| crystal | symmetry | case | functional | remark | work function [eV] |
|---|---|---|---|---|---|
| ζ′-SnAu5(10-10) surface | - | film 4.4 angstroms in thickness | PBEsol | - | 4.9 |
| CuO2Br(11-20) surface | R-3m | film 7.9 angstroms in thickness | HISS | doubtful | 6.1 |
| Al2CoIr | - | (110) film, ca. 10 Å thick, outermost aluminum exchanged for silicon | HSE06 | - | 5.2 |
| PdSrSb | - | (11-20) film, thickness ≈ 9 Å, indices referred to the ordered cell | BLYP | - | 3.3 |
| LaCoIrGe2 | I-4m2 | (100) surface, 8.2 Å film | GAM | - | 3.8 |
| RhIr(010) surface | Pmmn | film 11.4 angstroms in thickness | r²SCAN | - | 5.4 |
| AlMn(110) surface | Pm-3m | film 10.3 angstroms in thickness | r2SCAN+rVV10 | - | 4.5 |
| Ge3C2 | Imm2 | (110) surface, 4.9 Å film | r²SCAN | doubtful | 5.1 |
| Nb2HfC3(10-10) surface | P-3m1 | film 8.3 angstroms in thickness | r²SCAN | - | 4.3 |
| CuAgW | - | (100) film, ca. 11 Å thick, outermost silver exchanged for nickel | PBEsol | - | 4.6 |
| FePtNi2 | I4/mmm | (100) surface, 5.5 Å film | PBEsol | - | 4.9 |
| SrRh2Ga2 | Fddd | (010) surface, 10.5 Å film | r²SCAN | - | 3.9 |
| W4Ti(100) surface | I4/m | film 10.6 angstroms in thickness | r²SCAN | - | 4.4 |
| Ga4CuRh3(100) surface | I4/mmm | film 4.0 angstroms in thickness | PBEsol | - | 4.7 |
| AlPdBaSi2(100) surface | I-4m2 | film 4.3 angstroms in thickness | r²SCAN | - | 3.2 |
| Ge18S18AsSe17 | - | sheet | r²SCAN | doubtful | 3.9 |